formula & symmetry & functional & result & experiment \\
\hline
CoCr3F20Mn4 & P-1 & r2SCAN+U & density 3.75 g/cm³; energy above competing phases 34 meV/atom & - \\
BeCrN4Sr2 & Cmc2_1 & DFT (r2SCAN) & density 4.54 g/cm³; energy above competing phases 3 meV/atom; cohesive energy 4.83 eV/atom & - \\
GeMn2O6 & P4_2/mnm & DFT (r2SCAN) & density 5.56 g/cm³; cohesive energy 4.98 eV/atom & - \\
ErS2 & P-62m & DFT (r2SCAN) & density 6.49 g/cm³; energy above competing phases 328 meV/atom; states at Fermi level 0.61 per eV per atom & - \\
1T-SnSe2 & P-3m1 & r2SCAN+rVV10 & density 5.82 g/cm³; energy above competing phases -67 meV/atom; cohesive energy 3.40 eV/atom & density 6.01 g/cm³ (trigonal), cohesive energy 3.03 eV per atom (heats of formation) \\
GeSeU & I4/mmm & DFT (r2SCAN) & density 9.52 g/cm³; energy above competing phases 6 meV/atom; cohesive energy 5.03 eV/atom; states at Fermi level 0.86 per eV per atom & GeSeU (phase not stated): density 9.86 g/cm³ (tetragonal, calculated from lattice parameters) \\
Ba2O6SnTc & P4/mmm & DFT (r2SCAN) & density 7.16 g/cm³; energy above competing phases 11 meV/atom; cohesive energy 5.49 eV/atom & - \\
monoclinic lithium indium chloride & - & DFT (PBEsol) & density 2.77 g/cm³ & - \\
HgMnS2 & I-42d & r2SCAN+rVV10 & density 5.74 g/cm³; energy above competing phases 24 meV/atom; cohesive energy 3.24 eV/atom & - \\
FeLa2MnO6 & R-3 & DFT (PBE) & density 6.76 g/cm³; energy above competing phases 2 meV/atom; cohesive energy 6.11 eV/atom; states at Fermi level 0.32 per eV per atom & - \\
GdCo2Ni4Si4 & Amm2 & DFT (r2SCAN) & density 7.59 g/cm³; energy above competing phases 1 meV/atom; cohesive energy 5.23 eV/atom; states at Fermi level 0.48 per eV per atom & - \\
Li2FeCrO4 & R-3m & r2SCAN+U & density 4.31 g/cm³; energy above competing phases 19 meV/atom & - \\
F6FeRu & P321 & r2SCAN+rVV10 & density 4.75 g/cm³; energy above competing phases 51 meV/atom; cohesive energy 4.32 eV/atom & - \\
Bi2Ca2Ra & Cmc2_1 & r2SCAN+rVV10 & density 6.25 g/cm³; energy above competing phases 41 meV/atom; cohesive energy 3.29 eV/atom & - \\
BaO5Rb4Tl4 & I4/m & r2SCAN+rVV10 & density 6.43 g/cm³; cohesive energy 3.27 eV/atom; states at Fermi level 0.212 per eV per atom & - \\
CeCs2I6Na & Fm-3m & r2SCAN+U & density 4.08 g/cm³; energy above competing phases 9 meV/atom & - \\
Au8Rb3Sn6 & C2/m & DFT (r2SCAN) & density 8.91 g/cm³; cohesive energy 3.14 eV/atom; states at Fermi level 0.33 per eV per atom & - \\
lithium metaaluminate (LiAlO2) & Cccm & DFT (r2SCAN) & density 3.51 g/cm³; energy above competing phases 25 meV/atom; cohesive energy 5.66 eV/atom & LiAlO2 (phase not stated): density 2.554 g/cm³ \\
tungsten trifluoride (WF3) & R32 & r2SCAN+U & density 6.81 g/cm³; energy above competing phases 92 meV/atom & - \\
rubidium copper trifluoride (RbCuF3) & Pbam & DFT (r2SCAN) & density 4.91 g/cm³; energy above competing phases 29 meV/atom; cohesive energy 3.81 eV/atom & - \\
CuNaS3Zr & Cmcm & DFT (PBE) & density 3.80 g/cm³; energy above competing phases -40 meV/atom; cohesive energy 4.55 eV/atom & - \\
Cs2Mn3S4 & Ibam & DFT (r2SCAN) & density 3.89 g/cm³; energy above competing phases -88 meV/atom; cohesive energy 3.87 eV/atom & density 3.83 g/cm³ (orthorhombic, single crystal, pycnometry) \\
Y2NiZnSi2 & Pmm2 & DFT (r2SCAN) & density 5.23 g/cm³; energy above competing phases 2 meV/atom; cohesive energy 4.73 eV/atom; states at Fermi level 0.52 per eV per atom & - \\
Ba3Ge20In3 & P4_2/mmc & DFT (r2SCAN) & density 5.44 g/cm³; energy above competing phases 38 meV/atom; cohesive energy 3.69 eV/atom; states at Fermi level 0.39 per eV per atom & - \\